Simulation summary

Na and Ga co-doped wurtzite ZnO (16.7% and 16.7% of cation sites, respectively), fully relaxed Zn32Na8Ga8O48 supercell, one special quasi-random structure | r2SCAN (remark: not checked against measurements) | ε⊥(0) relative to c at fixed strain 9.10 | clamped static relative permittivity along the c axis 9.44
pseudomorphic platinum on zirconium (0001) | RPBE (remark: the same calculation in r2SCAN+rVV10 missed its lab check on wetting; the slab's magnetism may be an artefact) | energy per atom to add ML 1, referenced to strain-free bulk metal (negative if wetting) -1.28 eV | energy cost per atom of growing monolayer 2 from strain-free bulk metal 0.91 eV | energy cost per atom of growing monolayer 3 from strain-free bulk metal 0.42 eV | Δγ for the first monolayer, bulk-metal reference -2.23 J/m^2 | per-atom atomization energy of the first adsorbed monolayer, to free atoms and the bare substrate 6.11 eV | energy cost per atom of placing the first monolayer in the second layer, with the substrate's top layer above it 0.14 eV
zinc-blende AlAs, B interstitial (B(i)) | r2SCAN with HSE06 band edges (remark: a lower state may be missing) | minimum stable charge state -1 e
MoOCl2 adsorbed on Mo(111) | rev-vdW-DF2 | ΔZPE of adsorption 0.04 eV | net Bader charge of the adsorbate -1.43 e | Δφ on adsorption at 1.2 nm² per adsorbate 0.40 eV | highest-frequency harmonic mode of the adsorbate 510 cm-1
α-cristobalite SiO2(101) surface with a single-silanol density of 4.9 nm⁻², reaction Hf-O-H* + Hf(NMe2)4 → Hf-O-Hf(NMe2)3* + HNMe2 (next cycle's ligand exchange; following O-H* + HfCl4 → O-HfCl3* + HCl and then O-HfCl3* + H2O → O-HfCl2(OH)* + HCl and then O-HfCl2(OH)* + H2O → O-HfCl(OH)2* + HCl and then O-HfCl(OH)2* + H2O → O-Hf(OH)3* + HCl; the grafted Hf is bonded to one O and one OH of the surface), in-plane supercell area 1.63 nm² | transition-state theory on ωB97M-V//r2SCAN+rVV10 (remark: r2SCAN+rVV10 missed its lab check on barriers; a lower path may exist; other bonds change too; the products lie above the transition state) | log k (base 10, s⁻¹) referenced to the adsorbed state, T = 100 °C 11.3 | log k (base 10, s⁻¹) referenced to the adsorbed state, T = 200 °C 11.7 | log k (base 10, s⁻¹) referenced to the adsorbed state, T = 300 °C 12.0 | log k (base 10, s⁻¹) referenced to the adsorbed state, T = 400 °C 12.2
(2×1)-reconstructed Si0.5Ge0.5(100) with each dimer atom capped by one Cl, AsH3 adsorbed, 1.22 nm² slab cell, gas phase at 10 Pa | transition-state theory on r2SCAN+rVV10 (remark: not checked against measurements; one random arrangement of the alloy) | log10 θeq of the intact molecule at 250 °C, neglecting reactions -8.9
Ru atom dissolved interstitially in amorphous HfO2, charge state +1, EF at midgap, averaged over the lowest-energy site of each cell | r2SCAN+rVV10 on r2SCAN geometries (remark: not checked against measurements; a learned potential made the glass) | incorporation energy with respect to bulk Ru 2.67 eV | solution energy referenced to the isolated Ru atom -4.00 eV
amorphous TiO2 with 4.1 OH/nm², tricarbonyl(trimethylenemethane)ruthenium adsorbed on a full inhibitor layer of acetic acid (bound by AcOH + OH* → C2H3O2* + H2O; 4.1 per nm²), less one molecule per cell,, in-plane cell area 1.46 nm² | transition-state theory on ωB97M-V//r2SCAN+rVV10 (remark: not checked against measurements; one patch of a glass that a learned potential made; with estimated vibrations) | Ea(molecular desorption, 250 °C) in the Arrhenius rate law 0.72 eV | log10 of the rate constant for non-dissociative desorption in s⁻¹ at 150 °C 9.0 | log10 of the rate constant for non-dissociative desorption in s⁻¹ at 250 °C 10.7 | log10 of the rate constant for non-dissociative desorption in s⁻¹ at 350 °C 11.8
InGaZnO4 (P2/m, #10), In vacancy (V(In)), Ga and Zn ordered in rows, charge -2, spin 1/2, on the In site with 6 O at a mean 2.19 Å, about Cs symmetry, nucleus: In with 6 O at 2.13 to 2.23 Å, 5.07 Å from the atom with the most spin, mean of 2 alike | HSE06 (remark: the isotropic part lacks core polarization) | ¹¹⁵In isotropic hyperfine constant -6.29 MHz | axial component of the ¹¹⁵In hyperfine tensor, (A∥ − a_iso)/2 0.24 MHz
V_Si near the interface of 4H-SiC with SiO2 on both polar c-plane faces, 0.7 Å into the 4H-SiC from interface 1, the Si face, (0001), of 4H-SiC against SiO2, at a site bonded to 3 C + 1 O | HSE06 (remark: one site in one model; includes a wider rearrangement of the stack; its rebonding leaves an atom further out short of a bond; not converged with the cell's size; a broken-symmetry spin state; this method missed its lab check) | spacing of the (q/q−1) and (q+1/q) charge transition levels, U_eff = ε(q/q−1) − ε(q+1/q), at q = -2 0.77 eV
amorphous Ga2O3, Ga atom (bonded to 4 O at 1.85 to 1.91 Å), defect-free, quenched sample 4 | r2SCAN with semicore states (remark: such values missed their lab check; a learned potential made the glass) | C_Q (e²qQ/h) of ⁷¹Ga -10.3 MHz
4H-SiC (P6_3mc, #186), substitutional Rh on the Si site (Rh(Si)), polytype 4H, h site of the Si sublattice, defect charge +1 | HSE06 (remark: from a small supercell, whose images affect the defect strongly) | nearest-neighbor Rh–C distance (3 C atoms) 1.96 angstrom | Rh–C stretching force constant for the 3 nearest C neighbors 10.7 eV/Å² | separation between rhodium and its 4th closest neighboring carbon atom 1.99 angstrom | Rh–C stretching force constant for the 4th nearest C atom 10.5 eV/Å²
A-La2O3, Si–H complex (Si(La)–H(i)), lowest-energy structure taken separately for each charge | HSE06 (remark: not checked against measurements) | lowest eigenvalue of the elastic dipole tensor in charge state +2, with the Fermi level at the VBM (positive for lattice expansion) -8.9 eV | median eigenvalue of Pij for q = +2 and EF = Ev (positive = lattice expansion) -5.7 eV | P1 in the +2 charge state for EF = Ev (elastic dipole principal values ordered P1 ≥ P2 ≥ P3, positive for dilatation of the crystal) 7.7 eV
second intermediate in the aqueous cleavage of the Si-O bond of Si(OSiH3)3-OH (a cluster model of SiO2) by water, 3 further explicit waters, in pure water, associative path; at this point: adduct | ωB97M-V/SMD//B3LYP-D4 | Wiberg index of the scissile Si–O bond to the leaving group 0.67 | q_IAO(central Si) 1.86 e | charge of the departing O atom in the intrinsic atomic orbital basis -0.87 e
As-doped 2H-MoSe2 (P63/mmc) with 1.56% of Se sites substituted (5.0×10²⁰ cm⁻³), neutral dopants periodically arranged in the layered bulk, cell fixed to the undoped r2SCAN+rVV10 one, spin-orbit interaction omitted | r2SCAN on r2SCAN+rVV10 geometries (remark: not checked against measurements) | free-hole density normalized to the dopant density (p/N_dop) 1
a-Y2O3/a-SiO2 stack, O atom (bonded to 2 Si at 1.63 to 1.64 Å with an angle of 120°; 1.3 Å into the amorphous SiO2 from the interface) in a stack | r2SCAN ΔSCF on HSE06 geometries (remark: atoms' shifts narrowly missed their lab check; one small model of the interface; includes this model's interface dipole) | O 1s binding energy shift relative to the average inside the amorphous Y2O3 3.24 eV